First-principles data

Formula & Space group & System & Method & Remark & Isotropic ²⁹Si hyperfine coupling a [MHz] & Axial ²⁹Si hyperfine coupling b (A∥ = a + 2b) [MHz] \\
\hline
c-Si & - & C$_{\mathrm{i}}$-Zn$_{\mathrm{Si}}$ pair, charge -1, spin 1/2, about C2v symmetry, nucleus: Si with 4 Si at 2.33 to 2.36 Å, 3.19 Å from the atom with the most spin, mean of 4 alike & PBEsol on HSE06 geometries & a lower, rearranged state exists; the isotropic part lacks core polarization & -30.3 & -2.75 \\
4H-SiC & P63mc & B on C's site next to a vacancy of C, 4H polytype, charge 0, spin 1/2, on the quasi-cubic site of C and the quasi-cubic site of C, about C1 symmetry, nucleus: Si with 3 C at 1.85 to 1.91 Å, with the most spin & r2SCAN on HSE06 geometries & the isotropic part lacks core polarization & -205 & -24.4 \\